Formula; System; Functional; Minimum N-Ta distance between adsorbate N and surface Ta [Å]
N2H4(ads) on clean Ta(110); molecular adsorption, coverage 0.81 nm⁻²; vdW-DF2; 2.43